Computed values

free-standing Hf0.5Zr0.5O2 slab (parent phase: polar orthorhombic Pca21, orientation: (001), cation layers: 6), P ∥ c, Hf/Zr layer-ordered, 1×2 supercell, passivated by 2 OH⁻ on the +P face and 2 H⁺ on the −P face, 2 Dy_Hf + 1 V_O per 53 Å², dopants in the central layers; r2SCAN on r2SCAN+rVV10 geometries (remark: not checked against measurements; includes the doped film's leaving its phase; includes a move of the O vacancy to the surface); dopant solution energy per Dy atom, bixbyite Dy2O3 consumed and monoclinic HfO2 released: -0.368 eV per Dy